At the r2SCAN+rVV10 level, CuSbTe$_2$ in R-3m shows a magnetic moment of 0.00 μ_B/atom. According to r2SCAN+rVV10, Zn$_2$Sb$_2$S$_5$ in P6$_3$/mmc has a magnetic moment of 0.00 μ_B/atom. At the r2SCAN+rVV10 level, Pt$_3$P$_4$ in P2$_1$/c shows a magnetic moment of 0.00 μ_B/atom. At the r2SCAN+rVV10 level, Zn$_2$TeSe in R3m shows a magnetic moment of 0.00 μ_B/atom. At the optB86b-vdW level, Be2PdCl6 in C2/m shows a magnetic moment of 0.00 μ_B/atom. According to HSE06, PbNi$_4$O$_8$ in P-1 (remark: the magnetic order is undecided) has a magnetic moment of 0.00 μ_B/atom. At the r2SCAN+rVV10 level, rock-salt SnSb in Fm-3m shows a magnetic moment of 0.00 μ_B/atom. At the r²SCAN level, Li$_9$Ca$_2$AlNF$_{13}$ in I4mm shows a magnetic moment of 0.00 μ_B/atom. At the r2SCAN+U level, MnHf(BO3)2 in R-3 shows a magnetic moment of 0.00 μ_B/atom. At the r2SCAN+rVV10 level, Pd$_2$S in P2$_1$2$_1$2 shows a magnetic moment of 0.00 μ_B/atom. According to HSE06+D3, CoHfS$_3$ in P-3m1 (remark: the magnetic order is undecided) has a magnetic moment of 0.00 μ_B/atom. At the r²SCAN level, TlYNbO$_2$ in P-1 shows a magnetic moment of 0.00 μ_B/atom. According to r²SCAN, Cu$_5$RuO$_4$ in P2/m (remark: the magnetic order is undecided) has a magnetic moment of 0.00 μ_B/atom. According to HSE06, VWSiO$_5$ in C2/c has a magnetic moment of 0.12 μ_B/atom. At the r²SCAN level, V2Cr2Si in R-3m shows a magnetic moment of 0.00 μ_B/atom. At the r²SCAN level, YCuZrS$_4$ in Imma shows a magnetic moment of 0.00 μ_B/atom. According to r²SCAN, NaY3Fe4Sn12 in Pm-3n has a magnetic moment of 0.00 μ_B/atom. At the r2SCAN+rVV10 level, GeRuTeO7 in P21/c shows a magnetic moment of 0.00 μ_B/atom. At the r²SCAN level, Li5PS4Cl2 in Amm2 shows a magnetic moment of 0.00 μ_B/atom. According to r²SCAN, RbCeHgO$_3$ in Pmmn has a magnetic moment of 0.00 μ_B/atom. According to r²SCAN, Mn$_4$Fe$_4$C in I4/mmm has a magnetic moment of 0.46 μ_B/atom. At the r2SCAN+rVV10 level, BiSb$_2$Se$_5$ in C2/m shows a magnetic moment of 0.00 μ_B/atom. According to HSE06, Y$_2$ZnRuO$_6$ in P2$_1$/c has a magnetic moment of 0.00 μ_B/atom. At the r2SCAN+rVV10 level, Cs2HgSnTe4 in I-42m shows a magnetic moment of 0.00 μ_B/atom. At the r2SCAN+rVV10 level, Y2TiO3(O2)2 in Immm shows a magnetic moment of 0.00 μ_B/atom. According to r2SCAN+rVV10, ScSbO in P4/nmm has a magnetic moment of 0.00 μ_B/atom. At the r²SCAN level, Mo$_7$Si$_3$ in I4/mmm shows a magnetic moment of 0.00 μ_B/atom. According to r²SCAN, VBe$_{12}$ in I4/mmm has a magnetic moment of 0.00 μ_B/atom. According to r2SCAN+rVV10, Pb$_3$SnTe$_4$ in P4/mmm has a magnetic moment of 0.00 μ_B/atom. According to r²SCAN, AlSi$_3$ in Imma has a magnetic moment of 0.00 μ_B/atom. At the r2SCAN+rVV10 level, Li$_2$GaAlTe$_4$ in I-4 shows a magnetic moment of 0.00 μ_B/atom. According to r²SCAN, Y$_2$PtO$_5$ in C2/m has a magnetic moment of 0.00 μ_B/atom.